Computed values

According to PBE, Ga5InP6 [Cm] has a hole mass (harmonic mean over directions) of 0.237 m_e. According to PBEsol, Al2InN4Sc [P2/m] (remark: doubtful) has a hole mass (harmonic mean over directions) of 0.556 m_e. At the LDA level, Al2N5Sc2Y [R3m] (remark: doubtful: the gap is so narrow that the bands may be inverted) shows a hole mass (harmonic mean over directions) of 0.431 m_e. According to PBEsol, AlGaO6Sc2 [R3] (at 10 GPa) (remark: doubtful) has a hole mass (harmonic mean over directions) of 1.108 m_e. At the r2SCAN+D3(BJ) level, GeO4Zr [Cmmm] shows a hole mass (harmonic mean over directions) of 1.701 m_e, a shear modulus (Hill average) of 116.4 GPa, a Young's modulus (Hill average) of 299.4 GPa, a Poisson's ratio (Hill average) of 0.287 and a longitudinal speed of sound in a polycrystal of 8.254 km/s. At the PBEsol level, MnZnS2 [Cm] (+0.75% biaxial strain in the (001) plane) (remark: doubtful) shows a hole mass (harmonic mean over directions) of 1.313 m_e. According to LDA, SSc2SeTe [R3m] has a hole mass (harmonic mean over directions) of 0.235 m_e. At the PBEsol level, GaO4YZn [R3m] shows a hole mass (harmonic mean over directions) of 1.632 m_e. According to PBE+D3(BJ), CdHgPCl [Pmm2] (-1.2% biaxial strain in the (010) plane) (remark: doubtful) has a hole mass (harmonic mean over directions) of 0.470 m_e. According to PBE, BiCl6CuK2 [Fm-3m] has a hole mass (harmonic mean over directions) of 0.496 m_e. At the AM05 level, ScInAlN3 [P3m1] shows a hole mass (harmonic mean over directions) of 0.610 m_e. At the PBE level, FeISb [Pmn21] shows a hole mass (harmonic mean over directions) of 1.010 m_e. According to RPBE+D3, CNa2SeZn2 [P4mm] (+2.4% uniaxial strain along [001]) has a hole mass (harmonic mean over directions) of 0.807 m_e. At the PBEsol level, Al3As2P [P3m1] shows a hole mass (harmonic mean over directions) of 0.269 m_e, a shear modulus (Hill average) of 41.55 GPa, a Young's modulus (Hill average) of 105.6 GPa, an elastic constant C11 of 140.4 GPa and an elastic constant C12 of 49.44 GPa. According to PBEsol, NbS5Ta [P2/m] (remark: doubtful) has a hole mass (harmonic mean over directions) of 0.864 m_e. According to PBEsol, Zn5Se3Te2 [Imm2] has a hole mass (harmonic mean over directions) of 0.375 m_e. At the GLLB-SC level, tetragonal SrTiO3 [I4/mcm] (-3% biaxial strain in the (001) plane, other dimensions held) (remark: doubtful) shows a hole mass (harmonic mean over directions) of 1.869 m_e. When SZn (phase not stated) is measured, the hole mass is 0.59 m_e. According to LDA, 8H-SZn has a hole mass (harmonic mean over directions) of 0.392 m_e. At the PBE level, Cs2PbO3 [Cmcm] (+3% biaxial strain in the (001) plane) (remark: doubtful) shows a hole mass (harmonic mean over directions) of 2.366 m_e. At the TPSS level, Cd3SeTe2 [Imm2] shows a hole mass (harmonic mean over directions) of 0.171 m_e. At the PBE level, BaCaO6Zr2 [P4/mmm] (at 12 GPa) (remark: doubtful) shows a hole mass (harmonic mean over directions) of 1.221 m_e. At the LDA+U level, Cu2O6TiW [R3] (remark: doubtful) shows a hole mass (harmonic mean over directions) of 3.810 m_e. At the TPSS level, B4 MgO shows a hole mass (harmonic mean over directions) of 1.030 m_e. According to PBEsol, CaMoO6Sr2 [Fm-3m] (at 3 GPa) (remark: doubtful) has a hole mass (harmonic mean over directions) of 1.560 m_e. At the PBEsol level, La2NClI2 [P-4m2] shows a hole mass (harmonic mean over directions) of 1.649 m_e. At the PBE level, CaS2 [I4/mmm] shows a hole mass (harmonic mean over directions) of 0.803 m_e. At the r2SCAN level, Cd2Te3Zn [Imm2] shows a hole mass (harmonic mean over directions) of 0.216 m_e. At the PBE level, AlBNP [P3m1] (-1% biaxial strain in the (0001) plane) shows a hole mass (harmonic mean over directions) of 0.397 m_e, an energy relative to the unstrained cell of 3.274 meV/atom and a mean in-plane stress, positive in tension of -4.428 GPa. At the PBE level, ordered Ge0.5Si0.5O2 [C2] (-1.6% biaxial strain in the (001) plane) (remark: doubtful) shows a hole mass (harmonic mean over directions) of 3.287 m_e. According to r2SCAN+SOC, ordered Zr0.75Hf0.25O2 [P4/mmm] (at 1.5 GPa) has a hole mass (harmonic mean over directions) of 0.719 m_e. At the LDA level, CaLa2O6Ti [P21/c] (+1.5% uniaxial strain along [010], other dimensions held) (remark: doubtful) shows a hole mass (harmonic mean over directions) of 3.025 m_e. At the PBE level, Hg2Te3Zn [C2] (remark: doubtful) shows a hole mass (harmonic mean over directions) of 0.510 m_e.